Simulation summary

Task: estimate the r²SCAN+rVV10 result for a F-on-O substitution in Ba2ScAsO6 (Fm-3m) (1 in 24).
Answer: calculated width of the largest electronic gap close to EF 1.314 eV and calculated energy of the lowest unoccupied state relative to the highest occupied state 0.018 eV

Task: estimate the rVV10 result for a two-dimensional (2D) nanosheet of RhTeBr (P21/m) (2 layers).
Answer: conduction-band effective mass 0.28 m_0

Q: What does hybrid DFT (HSE06) give for a Pb-on-Ta substitution in TaAs (I41md) (1 in 18) (remark: doubtful: it includes the strain energy of another functional's geometry)?
A: The substitutional energy is 5.27 eV.

Q: What does HISS give for Li2ReBr6 (P-31m) (remark: not the ground state; doubtful)?
A: The hole effective mass (harmonic mean over directions) is 1.318 m_0.

Task: estimate the DFT (r2SCAN) result for the (110) facet of Mg3PtAu2 (P4/mmm) (9.0 Å film).
Answer: surface energy γ 1.05 J/m2

Task: estimate the r²SCAN+rVV10 result for a neutral Cr-on-V antisite (next to 4 Cr, 1 Mn and 9 V) in V4CrMn (P4/mmm) (24-atom cell, from the pure elements).
Answer: energy of formation 0.22 eV

Task: estimate the DFT (r2SCAN) result for a neutral Ti-on-Si antisite (next to 1 Ni, 3 Si and 3 Ti) in Ti2CoNi2Si10 (R-3m) (45-atom cell, from the pure elements).
Answer: energy of formation 1.22 eV

Q: What does DFT (LDA) give for a neutral Zn vacancy (next to 2 Ag and 10 Zn) in AgZn5 (P-62m) (36-atom cell, Zn-rich) (remark: doubtful: it includes the strain energy of another functional's geometry)?
A: The energy of formation is 0.45 eV.

Q: What does hybrid DFT (HSE06) give for a neutral Cd vacancy (site 3 of 3) in Rh2Cd5 (Pbam) (28-atom cell, Rh-rich) (remark: doubtful: it includes the strain energy of another functional's geometry)?
A: The energy of formation is 0.73 eV.

Task: estimate the DFT (LDA) result for fluorite-type AuIn2.
Answer: N(E) within ~0.4 eV of EF 0.322 states/eV per atom

Q: What does DFT (r2SCAN) give for a neutral Rh vacancy in Mg4RhPd2Ag (R-3m) (32-atom cell)?
A: The average outward breathing displacement of the defect's nearest neighbours is -0.006 angstrom and the max. displacement of host atoms is 0.046 angstrom.

Q: What does r²SCAN+rVV10 give for a neutral Se vacancy (site 4 of 4) in Sn3Ge5Se5Te3 (Cm) (32-atom cell)?
A: The calculated width of the largest electronic gap close to EF is 0.507 eV and the calculated energy of the lowest unoccupied state relative to the highest occupied state is 0.507 eV.